DFT results

At the DFT-PBEsol level, a single Zn adatom at a close-packed step of V(110) shows an energy change for attachment to the step from the lower terrace, relative to the terrace site of -0.492 eV.